AlHg2CuSe4 (space group I-42m)
functional: GGA-PBEsol
theoretical band gap: 0.00 eV

AlZnRh4Sc2 (space group R-3m)
functional: GGA-PBEsol
density of states within about 0.2 eV of the Fermi level: 0.334 states/eV per atom
shear modulus (Hill average): 78.14 GPa
Young's modulus (Hill average): 204.3 GPa
elastic constant C11: 283.1 GPa
elastic constant C12: 127.1 GPa
elastic constant C13: 120.2 GPa